Simulation summary

formula & space group & system & method & remark & result \\
\hline
amorphous HfO2 on amorphous SiO2 & - & O atom (bonded to 3 Hf at 2.04 to 2.09 Å; 2.2 Å from the defect's centre; 5.2 Å into the amorphous HfO2 from the interface) at an O vacancy (charge +1; spin moment 1 μB; 5.5 Å into the amorphous HfO2 from the interface) in a stack & HSE06 ΔSCF & atoms' shifts narrowly missed their lab check; one small model of the interface; the mean of any spin-split line & ΔBE (O 1s, same atom, with defect minus without) 0.36 eV \\
Pt lattice-matched in-plane to an Ag(100) substrate & - & - & r2SCAN+rVV10 & - & biaxial misfit strain relative to the film's own fcc (100) plane (tensile positive) 3.9 % \\
hydroxylated wurtzite ZnO(0001) (5.6 bridging OH/nm²) & - & surface O atom (bonded to H and Zn, and to In of the adsorbate; donating an H bond to O; 0.6 Å above the adsorbate-free surface's top heavy atom; one of 2 alike) beside reacted InMe3 (split into C2H6In (on O) and CH3 (on Zn)), surface concentration Γ = 0.92 nm⁻² & r2SCAN+rVV10 & the slab has an unscreened polarization field; other products may be lower & O–H bond length 0.97 Å; O–Zn bond length 1.95 Å; O–In bond length to the adsorbate 2.15 Å; d(H···O) of the donated H-bond 2.09 Å \\
dissociation of adsorbed CHOH into adsorbed HCO and H on the Al/Ni-terminated NiAl(110) surface & - & - & rev-vdW-DF2 & not checked against measurements & ΔE of reaction with adsorbates at infinite separation -0.55 eV \\
moly disilicide (MoSi₂) & - & (3 2 1̄) face, C11b structure, unreconstructed, vicinal to (110), second lowest-energy edge termination in PBEsol at midway chemical potentials, whose least coordinated atom is Si with 5 neighbours, with 1 more Si atom per period than the crystal and its terraces would have & PBEsol & not checked against measurements & γ_surf (chemical potentials midway between the pure elements' limits) 2.66 J/m2 \\
dissociation of adsorbed SiH into adsorbed H and Si on Ru(0001) with 11.8 preadsorbed O atoms per nm² & - & surface cell area 1.02 nm² & RPBE//rev-vdW-DF2 & not checked against measurements & ΔE of reaction with adsorbates at infinite separation 0.49 eV \\
amorphous InGaZnO4 & - & O atom (bonded to 3 In and 1 Ga; 3.34 Å from the defect) at an O vacancy holding two H (charge 0; as one H on metal and a hydroxyl; the missing O was bonded to 3 In; nearest metals In at 2.0 Å, In at 2.1 Å, In at 2.3 Å, Zn at 3.0 Å and Zn at 3.2 Å) & HSE06 on r2SCAN geometries & such values missed their lab check; a learned potential made the glass; it may ionize in a larger cell; includes a lasting rearrangement of the glass & ¹⁷O NMR quadrupolar coupling parameter C_Q 3.30 MHz \\
beta-Ga2O3 & C2/m & As on Ga's site, octahedral Ga site, neutral, 1e20 defects/cm³, averaged over directions & HSE06 (partly with r2SCAN force constants) + T-matrix and Boltzmann transport & the same calculation in r2SCAN missed its lab check; probably a little high, from the phonon mesh & loss of lattice thermal conductivity (LTC) at room temperature 11 %; increase in thermal resistivity at room temperature 7.3 m K/kW \\